When Pb1 S2 Se1 Sn2(110) in Cmc2₁ (5.7 Å slab) is calculated with HISS, the ionization potential (IP) is 5.5 eV. When Pb3 Se2 Te1(112̄0) in P3̄m1 (8.8 Å slab) is calculated with DFT-r2SCAN, the ionization potential (IP) is 4.9 eV. When the (10-10) surface of ZnTe in P63mc (3.7 Å film) is calculated with DFT-PBEsol, the ionization potential (IP) is 5.4 eV. As measured, ZnTe (F-43m) has an ionisation energy of 5.79 eV. We ran DFT-HSE06 on Cu1 Hg1 O2(010) in C2/m (4.5 Å slab) and found that its ionization potential (IP) is 5.9 eV.